1. Na4As3 (Cmcm): r2SCAN+rVV10 net moment 0.00 μB/atom
2. PbCu2CdTe3Se (Cm): r2SCAN+rVV10 net moment 0.00 μB/atom
3. YIn7 (P4/mmm): r2SCAN net moment 0.00 μB/atom
4. triclinic SrAs2P (P-1): r2SCAN net moment 0.00 μB/atom
5. monoclinic Fe7Al3 (C2/m): r2SCAN net moment 1.71 μB/atom
6. orthorhombic CsAgNpS3 (Cmcm): r2SCAN+rVV10 (remark: the magnetic order is undecided) net moment 0.50 μB/atom
7. orthorhombic P4S3 (Pnma): r2SCAN+rVV10 net moment 0.00 μB/atom
8. La2Al4O9 (Pbam): r2SCAN net moment 0.00 μB/atom
9. Ga4SnSe7 (Pc): r2SCAN+rVV10 net moment 0.00 μB/atom
10. orthorhombic LuCuO3 (Pnma): r2SCAN+U net moment 0.00 μB/atom
11. Rh4Zn3Sn (P4/mmm): r2SCAN net moment 0.00 μB/atom
12. triclinic ZnInCl3 (P1): r2SCAN net moment 0.00 μB/atom
13. monoclinic Y2Sc3Rh2 (C2/c): r2SCAN net moment 0.00 μB/atom
14. rhombohedral SrSn3Se4 (R3m): HSEsol net moment 0.00 μB/atom
15. cubic RhCuGa2 (Fm-3m): r2SCAN net moment 0.00 μB/atom
16. trigonal Sn2Sb2Se5 (P-3m1): r2SCAN net moment 0.00 μB/atom